1. wurtzite Al$_{0.75}$Sc$_{0.25}$N doped with Hf (6.25% of cation sites), charge-compensated by cation vacancies (2.08% of cation sites), (0001) film at -2% biaxial strain, one quasi-random Al32Sc12Hf3N48 cell, uniform polarization reversal through the layered hexagonal structure: r²SCAN+rVV10 mean anion–cation relative displacement 1.089 angstrom, effective charge of an anion over its travel -2.96 e
2. Ce-substituted Pca2₁ HfO$_2$, 12.5% of cation sites, (111) film at -2% biaxial strain, one quasi-random Hf28Ce4O64 cell, uniform polarization reversal with the polar and spacer layers swapping roles: r²SCAN+rVV10 mean anion–cation relative displacement 0.550 angstrom, effective charge of an anion over its travel -1.94 e
3. ZrO$_2$ (polar orthorhombic, No. 29) doped with Sc and V on 6.25% and 6.25% of the cation sites respectively, stress-free, one quasi-random Zr28Sc2V2O64 cell, uniform polarization reversal with the polar and spacer layers swapping roles: r²SCAN+rVV10 mean anion–cation relative displacement 0.460 angstrom, effective charge of an anion over its travel -1.94 e
4. wurtzite ZnO doped with Zr (2.08% of cation sites), charge-compensated by cation vacancies (2.08% of cation sites), stress-free, one quasi-random Zn46ZrO48 cell, uniform polarization reversal through the layered hexagonal structure: r²SCAN+rVV10 mean anion–cation relative displacement 1.168 angstrom, effective charge of an anion over its travel -1.99 e
5. HfO$_2$ (polar orthorhombic, No. 29) doped with Sc and W on 12.5% and 6.25% of the cation sites respectively, stress-free, one quasi-random Hf26Sc4W2O64 cell, uniform polarization reversal through the tetragonal structure: r²SCAN+rVV10 (remark: the tetragonal structure is distorted) mean anion–cation relative displacement 0.549 angstrom, effective charge of an anion over its travel -1.93 e
6. gadolinium-doped HfO$_2$ in the polar Pca2_1 phase, Gd on 6.25% of cation sites with compensating V_O on 1.56% of O sites, (001) film at +1% biaxial strain, one quasi-random Hf30Gd2O63 cell, uniform polarization reversal with oxygen crossing the cation planes, through Pbcm: r²SCAN+rVV10 mean anion–cation relative displacement 0.710 angstrom, effective charge of an anion over its travel -2.06 e
7. polar orthorhombic (Pca21) ZrO2 with uncompensated vacancies on 1.56% of the O sites, (111) film at 0% biaxial strain, Zr32O63 cell, uniform polarization reversal with oxygen crossing the cation planes, through Pbcm: r²SCAN+rVV10 mean anion–cation relative displacement 0.693 angstrom, effective charge of an anion over its travel -2.02 e
8. strontium-doped HfO$_2$ in the polar Pca2_1 phase, Sr on 6.25% of cation sites with compensating V_O on 3.12% of O sites, (111) film at -2% biaxial strain, one quasi-random Hf30Sr2O62 cell, uniform polarization reversal with the polar and spacer layers swapping roles: r²SCAN+rVV10 mean anion–cation relative displacement 0.524 angstrom, effective charge of an anion over its travel -1.96 e